DFT results

formula; symmetry; system; method; remark; result
orthorhombic titanium disilicide; #70; C54 (b < a < c), compression along [100] with the remaining stresses relaxed; DFT (r2SCAN); -; "length of the most stretched Si–Si bond at 0% compressive strain 2.519 Å; length of the most stretched Si–Si bond at 0.8% compressive strain 2.518 Å; length of the most stretched Si–Si bond at 2% compressive strain 2.518 Å; length of the most stretched Si–Si bond at 4% compressive strain 2.519 Å; length of the most stretched Si–Si bond at 6% compressive strain 2.519 Å; length of the most stretched Si–Si bond at 8% compressive strain 2.519 Å"
hexagonal silicon; #194; hexagonal-diamond structure, in tension along [0001], other stresses relaxed; DFT (r2SCAN); -; "spacing of the Si-Si neighbours stretched most by the load at 12.5% strain in tension 2.628 Å; spacing of the Si-Si neighbours stretched most by the load at 15% strain in tension 2.693 Å; spacing of the Si-Si neighbours stretched most by the load at 17.5% strain in tension 2.774 Å; spacing of the Si-Si neighbours stretched most by the load at 20% strain in tension 2.857 Å; spacing of the Si-Si neighbours stretched most by the load at 22.5% strain in tension 2.947 Å"
cubic nickel disilicide; #225; fluorite structure, uniaxial tension along [100], all other stress components relaxed; DFT (r2SCAN); past the first instability in r2SCAN; "spacing of the Si-Si neighbours stretched most by the load at 40% strain in tension 3.769 Å; spacing of the Si-Si neighbours stretched most by the load at 42.5% strain in tension 3.836 Å; spacing of the Si-Si neighbours stretched most by the load at 45% strain in tension 3.903 Å; spacing of the Si-Si neighbours stretched most by the load at 47.5% strain in tension 3.970 Å; spacing of the Si-Si neighbours stretched most by the load at 50% strain in tension 4.038 Å; spacing of the Si-Si neighbours stretched most by the load at 52.5% strain in tension 4.105 Å"